Computed values

Task: estimate the transition-state theory on ωB97M-V//r2SCAN+rVV10 result for the etch step (*O)2Si(OH)2 + HF(g) → (*O)SiF(OH)2 + *OH (HF breaking the Si-O back bond) on amorphous SiO2 slab with an areal density of 4.1 OH per nm² (initial d(Si–O) = 1.60, 1.63, 1.64, 1.64 Å at one Si site, 1.45 nm² supercell) (remark: r2SCAN+rVV10 missed its lab check on barriers; one patch of a glass that a learned potential made; one site of one small amorphous model; the surface is metastable, as it has a lower form).
Answer: log10 of the rate constant of crossing the barrier in s⁻¹ (from the adsorbed state, 25 °C) -6.5, log10 of the rate constant of crossing the barrier in s⁻¹ (from the adsorbed state, 250 °C) 1.6 and log10 of the rate constant of crossing the barrier in s⁻¹ (from the adsorbed state, 600 °C) 6.0

Task: estimate the transition-state theory on rev-vdW-DF2//r2SCAN+rVV10 result for the reaction N-Zr(NMe2)3* + NH3 + NH3 → N-Zr(NH2)(NMe2)2* + HNMe2 + NH3 (co-reactant's ligand exchange; following N-H* + Zr(NMe2)4 → N-Zr(NMe2)3* + HNMe2; the grafted Zr is bonded to one NH and one NH2 of the surface) on NH2/NH-terminated β-Si3N4(0001) (6.0 and 6.0 nm⁻², respectively) (1.50 nm² surface cell) (remark: r2SCAN+rVV10 missed its lab check on barriers; the products lie above the transition state).
Answer: log10 of the rate constant of crossing the barrier in s⁻¹ (from the adsorbed state, 100 °C) 1.8, log10 of the rate constant of crossing the barrier in s⁻¹ (from the adsorbed state, 200 °C) 3.8, log10 of the rate constant of crossing the barrier in s⁻¹ (from the adsorbed state, 300 °C) 5.1 and log10 of the rate constant of crossing the barrier in s⁻¹ (from the adsorbed state, 400 °C) 6.0